At the PBEsol+U level, Br1 P1 Zn2 (space group No. 122) (uniaxial ε_[001] = -1.5%, ε⊥ = 0) shows a calculated minimum vertical band gap of 1.913 eV.
According to r2SCAN meta-GGA, Cd2 S2 Te1 Zn1 (space group No. 44) has a calculated minimum vertical band gap of 0.964 eV.
At the r2SCAN meta-GGA level, C5 Si3 Ti1 W1 (space group No. 156) (uniaxial ε_[11-20] = -2.4%, ε⊥ = 0) (remark: doubtful: the cells may differ in a second way, such as a distortion that only some of them made, so their differences needn't come from the stated change) shows an electronic DOS in a window of about ±0.2 eV centered on the Fermi energy of 0.222 states/eV per atom, a strain energy of 5.555 meV per atom and a σ_uniaxial (tensile > 0) of -8.861 GPa.
At the r2SCAN meta-GGA level, Cl4 Hg1 Pb1 Tl2 (space group No. 12) shows a me* of 0.39 mₑ.
At the HSE06 hybrid DFT level, LiMgIrSn (space group F-43m) shows a lowest optical-branch frequency at the BZ center (negative for an imaginary mode) of 134.0 cm-1.
At the MS-B86bl level, CrCu3Te4 (space group P-43m) shows a ΔHf of -0.1 eV per atom.
At the HSE06 hybrid DFT level, Cs1 F6 K1 Ti1 (space group No. 149) (constrained to the CsKZrF6 lattice) shows a calculated energy gap of 7.2 eV.
At the r2SCAN meta-GGA level, MgRh2Al (space group P4/mmm) shows an elastic tensor component C13 of 109.1 GPa, an elastic tensor component C33 of 305.1 GPa, an elastic tensor component C44 of 101.8 GPa, a ν_VRH of 0.258, a longitudinal acoustic velocity (polycrystalline average) of 6.301 km s⁻¹ and a polycrystalline shear wave velocity of 3.597 km s⁻¹.
At the r2SCAN meta-GGA level, La2 Na1 Rb1 Te4 (space group No. 10) shows a hole effective mass mh* harmonically averaged over directions of 0.516 mₑ.
At the SCAN level, Au1 In1 O2 (space group No. 194) shows an atomic volume of 15 A^3/atom.
At the AM05 level, MgAl5 (space group P1) shows an electronic DOS in a window of about ±0.2 eV centered on the Fermi energy of 0.400 states/eV per atom.
According to DFT (PBEsol), ordered Zr1.5Hf0.5N (space group No. 38) (remark: without LO-TO splitting) has a top zone-centre optical mode of 559 cm-1.